rhombohedral ZrSc₂N₂(112̄0) surface (#166), film 8.0 angstroms in thickness; r²SCAN+SOC; work function 3.08 eV
monoclinic Cr₂CoSe₄(001) surface (#12), film 16.3 angstroms in thickness; GGA-PBEsol; work function 4.81 eV
TiTe₄, film with its surfaces parallel to the (110) planes, approximately 14 Å thick, with Se on the outermost Te sites; GGA-PBEsol; work function 4.66 eV
YbPb (P4/mmm), (110) surface, 5.0 Å film; GGA-PBEsol; work function 2.98 eV
tetragonal AlNb₂Ta(110) surface (#123), film 7.2 angstroms in thickness; r²SCAN; work function 4.78 eV
trigonal Bi₂AgPt(101̄0) surface (#164), film 11.5 angstroms in thickness; r²SCAN+SOC; work function 4.11 eV
tetragonal ordered InAs₀.₅Sb₀.₅(100) surface (#129), film 8.5 angstroms in thickness; LDA; work function 4.65 eV
La2PdGa (P4/mmm), (110) surface, 7.7 Å film; GGA-PBEsol; work function 3.14 eV